Calculated properties

Task: estimate the r2SCAN result for divanadium pentoxide (P4/n).
Answer: magnetization M 0.00 μB per atom

Q: What does r2SCAN give for VRh2 (Pnma)?
A: The magnetization M is 0.00 μB per atom.

Q: What does r2SCAN give for Sm6RuO12 (R-3)?
A: The theoretical density is 7.22 g cm⁻³ and the formation energy with respect to competing phases is 30 meV/atom.

Task: estimate the r2SCAN+rVV10 result for Sc3Mg8 (R-3m).
Answer: average interband ε2 from 800 to 2500 nm 41.9, mean absorption cross section per unit volume of a small sphere in water at wavelengths from 700 to 1350 nm 4.6 μm² per μm³ and mean absorption cross section per unit volume of a small sphere in water at wavelengths from 400 to 700 nm 20.7 μm² per μm³

Task: estimate the r2SCAN result for the (100) face of Na2HgGeTe4 (I-42m).
Answer: VBM depth below vacuum 5.55 eV

Q: What does r2SCAN+rVV10 give for tin ditelluride (P-3m1)?
A: The phonon mean-free-path at a normalised accumulated thermal conductivity of 0.5 at room temperature (Peierls–Boltzmann equation, r²SCAN) is 13.2 nm and the four-phonon contribution to the total scattering rate of heat-carrying phonons at room temperature (BTE, r2SCAN) is 7.3 %.

Q: What does r2SCAN+rVV10, for the best-conducting or the mean polarisation give for Pd7Se4 (P2_12_12) (remark: above a zero of ε1 at 0.52 eV that is too damped to count)?
A: The lowest plasmon energy for the most conductive or the average polarisation is 18.11 eV.

Q: What does r2SCAN give for Zr10C9 (C2/c)?
A: The ratio of the second-largest to the largest principal plasma energy is 0.83, the total solar absorptance of a smooth, flat surface is 52 %, the daylight transmittance at a film thickness of 200 nm is 0.00 %, the plasmonic figure of merit −ε′/ε″ at 555 nm is 0.00, the optical reflectance for 555 nm light is 43 % and the variation of reflectance R with polarisation at 555 nm is 1 points.

Q: What does Boltzmann equation in r2SCAN+U, with Bi's mass set to 58.7 give for Bi2NiO6 (P42/mnm) (temperature: 300, mass of: Bi, mass: 58.7) (remark: without scattering by spins)?
A: The directionally averaged κL at room temperature from the r2SCAN+U phonon BTE with one element's mass altered is 13.60 W/m-K, the lattice thermal conductivity along the most conductive direction at room temperature from the Boltzmann transport equation (r2SCAN+U, atomic mass of one element changed) is 15.63 W/m-K, the lattice thermal conductivity along the least conductive direction at room temperature (BTE, r2SCAN+U, atomic mass of one element modified) is 12.58 W/m-K, the lattice thermal conductivity anisotropy ratio κ_max/κ_min at room temperature (BTE, r2SCAN+U, one element's mass changed) is 1.24, the average κL without isotope scattering at room temperature (r2SCAN+U BTE, one element's mass changed) is 13.72 W/m-K and the a-axis phonon thermal conductivity κph at room temperature (Boltzmann transport, r2SCAN with Hubbard U, one element's mass artificially changed) is 12.58 W/m-K.

Q: What does isotropic Eliashberg theory in r2SCAN give for Ca2NiPd2 (Immm)?
A: The r2SCAN-based critical temperature within the isotropic Migdal–Eliashberg formalism is 0.0 K.

Task: estimate the HSE06 result for NiSnBr6 (P-31c).
Answer: calculated smallest direct band-gap energy Eg,dir 2.93 eV and calculated Eg (with SOC) 2.85 eV

Q: What does r2SCAN give for Na2PdC2 (P-3m1)?
A: The incompressibility is 49 GPa.

Task: estimate the DD-r2SCANH result for holmium tin oxide (Fd-3m) (remark: 4f levels left out).
Answer: calculated band gap 5.68 eV

Q: What does a calculation of effective masses (r2SCAN on HSE06's structure, without spin-orbit coupling) give for orthorhombic bismuth orthoniobate?
A: The conduction-band density of states effective mass is 4.30 m_0, the hole DOS mass is 5.23 m_0, the mean hole effective mass mh* is 3.44 m_0, the smallest splitting between the lowest and next conduction bands near the conduction band minimum is 0.00 eV, the effective electron mass mn* in the direction of lowest mass is 1.09 m_0 and the effective electron mass mn* in the direction of largest mass is 2.45 m_0.

Q: What does strained cells' levels (r2SCAN, without spin-orbit coupling) give for Mg5SeS4 (I4/mmm)?
A: The electron DP constant is 1.8 eV.

Q: What does r2SCAN+rVV10 give for the (100) face of wurtzite-derived zinc silicon nitride?
A: The VBM depth below vacuum is 5.69 eV.

Task: estimate the r2SCAN+rVV10 result for CuCd2AlS4 (I-4).
Answer: theoretical density 4.33 g cm⁻³, formation energy with respect to competing phases 5 meV/atom and atomization energy per atom 3.72 eV atom⁻¹

Task: estimate the AMSET without the carriers' screening of phonons (r2SCAN's bands fitted to HSE06's, with spin-orbit coupling) result for CdGa4As4S (R3m).
Answer: hole mobility at 600 K (AMSET) 76 cm²/(V s), AMSET power factor S²σ at optimal hole doping at 600 K 12.7 μW/(cm K²), AMSET thermopower at 600 K for 10¹⁹ cm⁻³ hole doping 297 uV/K, p-type zT_max at 600 K for an assumed κ_lat 0.40, μh (AMSET, 600 K, second-best axis) 113 cm²/(V s) and inverse hole lifetime due to polar phonons in the impurity-free crystal at 600 K 40.9 per ps

Q: What does r2SCAN give for Y3BCl3 (I4_132)?
A: The ratio of the second-largest to the largest principal plasma energy is 1, the total solar absorptance of a smooth, flat surface is 71 %, the daylight transmittance at a film thickness of 10 nm is 67 %, the plasmonic figure of merit −ε′/ε″ at 633 nm is 0.00, the optical reflectance for 633 nm light is 20 % and the variation of reflectance R with polarisation at 633 nm is 0 points.

Task: estimate the Boltzmann equation in r2SCAN+rVV10 result for CsErCdTe3 (Cmcm) (temperature: 600).
Answer: r2SCAN BTE mode-averaged phonon linewidth normalized by frequency at 600 K 5.01 %

Q: What does HSE06 give for CsTlSiS3 (C2/m)?
A: The calculated band gap is 3.41 eV.

Task: estimate the Ziman's formula (on r2SCAN's electron-phonon coupling, with PBEsol's spin-orbit correction) result for Ba10Bi4O3 (I4/mmm).
Answer: phonon-limited temperature coefficient of resistivity α (300 K) 0.346 % per K

Task: estimate the HSE06 result for Mg6Se5S (C2/m).
Answer: κph(300 K) along a from HSE06 Boltzmann transport calculations 4.89 W/m-K, κ_lat along the b axis at room temperature from the phonon Boltzmann equation in HSE06 3.54 W/m-K, phonon thermal conductivity along c at room temperature from Boltzmann transport calculations with the HSE06 hybrid functional 4.68 W/m-K, MFP below which phonons contribute 50% of κ_lat at room temperature (HSE06, BTE) 34.4 nm, isotopically pure mean κL at room temperature (HSE06, BTE) 4.35 W/m-K and 4ph share of heat-carrying phonon scattering at room temperature in HSE06 11 %

Task: estimate the r2SCAN result for the (310) face of A15 Mo3Ga.
Answer: surface formation energy 2.93 J m⁻²

Q: What does r2SCAN give for NaNdFeWO6 (P21)?
A: The theoretical density is 7.01 g cm⁻³ and the formation energy with respect to competing phases is 21 meV/atom.

Q: What does r2SCAN+rVV10 give for NaBaSi (Cmcm)?
A: The theoretical density is 3.11 g cm⁻³, the formation energy with respect to competing phases is 32 meV/atom, the atomization energy per atom is 3.06 eV atom⁻¹ and the Fermi-level density of states is 0.36 per eV per atom.

Q: What does r2SCAN give for LuZn3GaO6 (R3m)?
A: The theoretical density is 6.78 g cm⁻³, the formation energy with respect to competing phases is 33 meV/atom and the atomization energy per atom is 4.83 eV atom⁻¹.

Task: estimate the r2SCAN+U result for copper sesquioxide (R-3c).
Answer: theoretical density 6.18 g cm⁻³ and formation energy with respect to competing phases 168 meV/atom

Task: estimate the Boltzmann equation in r2SCAN result for RbLa2CuS4 (Cmcm).
Answer: Wigner coherence term as a fraction of the total lattice thermal conductivity at room temperature (r2SCAN, Boltzmann transport) 9.58 %, lattice thermal conductivity anisotropy ratio κ_max/κ_min at room temperature (BTE, r2SCAN) 1.61, lattice thermal conductivity along the least conductive direction at room temperature (r2SCAN) 1.34 W/m-K, r2SCAN BTE mode-averaged phonon linewidth normalized by frequency at room temperature 4.13 % and κl,avg (300 K, phonon BTE, r2SCAN) 1.70 W/m-K

Q: What does the bands' velocities (r2SCAN, with PBEsol's spin-orbit correction) give for TiTa2Mo (F-43m) (spin-orbit: if heavy)?
A: The unscreened plasma frequency (r2SCAN, spin-orbit corrected where applicable) is 7.45 eV.

Task: estimate the HSE06+D3 result for HfCl2 (R3m).
Answer: magnetization M 0.00 μB per atom

Task: estimate the r2SCAN result for the (0001) face of Ba3NiO4 (R3c).
Answer: surface formation energy 0.59 J m⁻²